First-principles data

| Formula | Space group | Case | Functional | Formation enthalpy [eV per atom] | measured |
|---|---|---|---|---|---|
| trigonal Zr2WC2P | P3m1, trigonal | - | DFT-r2SCAN | -0.7 | - |
| tetragonal Tl2HgSiTe4 | I-42m, tetragonal | - | r2SCAN+rVV10 | -0.3 | - |
| tetragonal Tl2BeSiTe4 | I-42m, tetragonal | - | r2SCAN+rVV10 | -0.3 | - |
| monoclinic SnO2 (tin(IV) oxide) | C2/m, monoclinic | - | DFT (LDA) | -1.9 | SnO2 (tetragonal, P42/mnm): formation enthalpy -580.7 kJ/mol (298 K) |
| trigonal Li3(CN2)(OCN) | P3m1, trigonal | - | DFT-HSE06 | -0.8 | - |
| monoclinic CoNiBe3 | P2/m, monoclinic | - | DFT-r2SCAN | -0.3 | - |
| rhombohedral Ni3CdInS2 | R-3m, rhombohedral | - | DFT-r2SCAN | -0.4 | - |
| rhombohedral Mg5SiSb2 | R-3m, rhombohedral | - | r2SCAN+rVV10 | -0.4 | - |
| KSr2Cu | P-3m1 | - | DFT-PBEsol | 0.0 | - |
| HfTaNb4 | P4/mmm | no spin | DFT-r2SCAN | 0.0 | - |
| NiAs-type manganese monoselenide | - | - | r2SCAN+rVV10 | -0.9 | MnSe (α, Fm-3m): formation enthalpy -174.2 kJ/mol, or -0.9027 eV/atom (298.15 K, weighted average of high-temperature measurements, vapour pressure and emf) |
| hexagonal Zr2NiAs2 | P-6m2, hexagonal | - | DFT-PBEsol | -1.0 | - |
| monoclinic AuBrCl2 | C2/m, monoclinic | - | rev-vdW-DF2 | -0.3 | - |
| rhombohedral TlInSe2 (thallium indium selenide) | R-3m, rhombohedral | - | r2SCAN+rVV10 | -0.6 | - |
| tetragonal RbLiSe | P4/nmm, tetragonal | - | DFT-r2SCAN | -1.4 | - |
| Rb2SeCl6 | Fm-3m | - | r2SCAN+rVV10 | -1.4 | - |
| monoclinic GeOsS | P21/c, monoclinic | - | DFT-r2SCAN | -0.2 | - |
| double perovskite La2ZnPtO6 | - | - | DFT-r2SCAN | -2.5 | - |
| trigonal Na2Re3O9 | P-3m1, trigonal | - | DFT-r2SCAN | -1.9 | - |
| hexagonal Ac3ZrBi2Sb3 | P63/mcm, hexagonal | - | r2SCAN+rVV10 | -1.2 | - |
| tetragonal Th2Pd2S | I4/mmm, tetragonal | - | r2SCAN+rVV10 | -1.4 | - |
| trigonal SnIF | P3m1, trigonal | - | DFT-r2SCAN | -1.3 | - |
| trigonal Mg2ZnP2 | P3m1, trigonal | - | DFT-r2SCAN | -0.6 | - |
| tetragonal BaCaNi4P4 | P4/mmm, tetragonal | - | DFT-PBEsol | -0.9 | - |